* H2(ads) → 2 H(ads) on Rh(211) with 15.0 preadsorbed H atoms per nm², 1.07 nm² cell: harmonic transition-state theory on rev-vdW-DF2 (remark: this method missed its lab check on clean surfaces' barriers; a pose with a barely broken bond is lower; an adsorbed state may be short-lived; only a state on top of the layer, and a chemisorbed one may have been missed; it may split as it lands; getting through the layer probably has a higher barrier) log10 of the forward rate constant in s⁻¹ (200 °C) 10.9, log10 of the forward rate constant in s⁻¹ (300 °C) 10.7, log10 of the forward rate constant in s⁻¹ (400 °C) 10.5
* Si3N4 film on the GaN(1-100) substrate, N atom (bonded to 1 H at 1.02 Å and 2 Si at 1.69 to 1.71 Å; 5.0 Å into the amorphous Si3N4 from the interface) in a stack: PBEsol ΔSCF on HSE06 geometries (remark: atoms' shifts narrowly missed their lab check; one small model of the interface; includes this model's interface dipole) core-level N 1s binding-energy shift (relative to the mean line inside the GaN) 0.03 eV, initial-state part of the N 1s shift (relative to the mean line inside the GaN) -1.18 eV, final-state (screening) part of the N 1s shift (relative to the mean line inside the GaN) 1.21 eV
* bare β-Ga2O3(010), O atom (in ClMoO2; bonded to Mo) of the adsorbed product of the step MoO2Cl2 → MoO2Cl* + Cl*, coverage 0.73 per nm²: HSE06 ΔSCF on r2SCAN+rVV10 geometries (remark: not checked against measurements; the surface is metastable, as it has a lower form; the product may have lower forms; less sure, as electrons probably drifted into a level that the hole pulls down) core-level O 1s binding-energy shift (relative to O bonded to Mo in gaseous MoO2Cl2) -0.90 eV
* surface-bound AlH2(acac) on Mo(110), acac: acetylacetonate: rev-vdW-DF2 (remark: this method missed its lab check on binding energies; some starts fell apart, so it may be short-lived) harmonic free energy of adsorption at 10 Pa (200 °C) -2.06 eV, harmonic free energy of adsorption at 10 Pa (300 °C) -1.74 eV, harmonic free energy of adsorption at 10 Pa (400 °C) -1.43 eV
* pristine TiN(100), reaction iPrOH → C3H7O* + H* (by C-H scission, on the surface's metal atoms; iPrOH = isopropanol), 1.16 nm² cell, gas at 10 Pa: transition-state theory on r2SCAN+rVV10 (remark: this method missed its lab check on sticking probabilities; assumes that the H is carried off; its electronic state is in doubt; with estimated vibrations) log10 of the net rate per site in s⁻¹, ignoring competing reactions (150 °C) -9.1, log10 of the net rate per site in s⁻¹, ignoring competing reactions (250 °C) -7.3, log10 of the net rate per site in s⁻¹, ignoring competing reactions (350 °C) -6.1, log10 of the net rate per site in s⁻¹, ignoring competing reactions (450 °C) -5.2
* the gas-phase dissociative electron attachment e⁻ + Mo(MeCp)(CO) → Mo(MeCp)⁻ + CO: ωB97M-V//ωB97X-D3(BJ) (remark: not checked against measurements; a ground state's spin is unsure) thermochemical threshold energy at 0 K 1.19 eV
* OH-terminated amorphous SiO2 (4.1 OH nm⁻²), reaction Mo(MeCp)(CO)2(NO) → Mo(MeCp)(CO)(NO)* + CO (Mo(MeCp)(CO)2(NO) = dicarbonyl(methylcyclopentadienyl)(nitrosyl)molybdenum), 1.45 nm² cell: HSE06-D3(BJ)//r2SCAN+rVV10 (remark: not checked against measurements; one patch of a glass that a learned potential made; the slab has a lower form) reaction energy (from the separated reactants to the adsorbed products) 0.44 eV, reaction energy (from the separated reactants to the separated products) 0.60 eV, desorption energy of the gaseous product 0.15 eV
* CuCl2 in its bulk form (space group C2/m), etch reaction CuCl2(s) + DME(g) → CuCl2(DME)(g) (DME = 1,2-dimethoxyethane): r2SCAN+rVV10 overall reaction energy per atom removed 0.83 eV